PBEsol (partly with r2SCAN force constants) + T-matrix and Boltzmann transport run on 3C-carborundum, Si-site In (In_Si), defects of charge -1 at 1×10²⁰ cm⁻³, 300 K, single-mode relaxation time approximation, no scattering by free electrons or holes (remark: the same calculation in r2SCAN missed its lab check on dopants that give free carriers; the defect's scattering is probably a little low; may not be converged in the phonon mesh; from a small supercell, whose images affect the defect strongly) finished: phonon frequency f_50 at 50% of the accumulated κph = 3.0 THz, phonon MFP Λ at κ_cum/κL = 50% = 290 nm
HSE06 (partly with r2SCAN force constants) + T-matrix and Boltzmann transport run on rock-salt magnesium monoxide, As interstitial defect (As_i), defects of charge +3 at 1×10²⁰ cm⁻³, 300 K, single-mode relaxation time approximation, no scattering by free electrons or holes (remark: the same calculation in r2SCAN missed its lab check on dopants that give free carriers; the defect's scattering is probably a little low) finished: phonon frequency f_50 at 50% of the accumulated κph = 5.4 THz, phonon MFP Λ at κ_cum/κL = 50% = 19 nm
r2SCAN + T-matrix and Boltzmann transport run on zinc-blende aluminium arsenide [F-43m], O interstitial defect (O_i), defects of charge -2 at 1×10²⁰ cm⁻³, 300 K, single-mode relaxation time approximation, no scattering by free electrons or holes (remark: this method missed its lab check on dopants that give free carriers; the defect's scattering is probably a little low) finished: phonon frequency f_50 at 50% of the accumulated κph = 1.5 THz, phonon MFP Λ at κ_cum/κL = 50% = 410 nm
r2SCAN + T-matrix and Boltzmann transport run on C [Fd-3m], interstitial As, charge +1, 2 unpaired electrons, no free-carrier scattering, 1e20 defects/cm³, 300 K, relaxation-time approximation (remark: this method missed its lab check on dopants that give free carriers; leaves out scattering by the defect's spin or reorientation) finished: phonon frequency f_50 at 50% of the accumulated κph = 8.1 THz, phonon MFP Λ at κ_cum/κL = 50% = 130 nm